SrAlGaS4 [I222] by HSE06 (remark: doubtful) => mean electron effective mass 0.45 electron masses
ZrTi2Ni9 [R-3m] by LDA => density of states within about 0.4 eV of the Fermi level 0.337 states/eV per atom
Ag2Cu2AlInGa2Se4Te4 [C2] by PBEsol => formation energy -0.33 eV per atom
B2 CoFe, Os(Fe), 1 in 16 by r2SCAN+rVV10 => density of states within about 0.4 eV of the Fermi level 0.476 states/eV per atom, spin polarisation near the Fermi level -36.17 %, net spin moment of the cell 75.62 μB, largest spin moment on one atom 3.108 μB
zirconium vanadate (ZrV2O7) [Pa-3], Bi(Zr), 1 in 4 by r2SCAN => substitution energy 8.88 eV
zinc-blende CdS [F-43m] by PET-OMat-S (machine-learned potential) => bulk modulus 54 GPa [experimental value: CdS (wurtzite, P63mc): bulk modulus 62.7 GPa]
Zr6RuSe2 [P-62m] by HSE06 => theoretical band gap 0.00 eV
SrCo2O3 [Cmmm] by HISS => net magnetic moment 0.33 μB per atom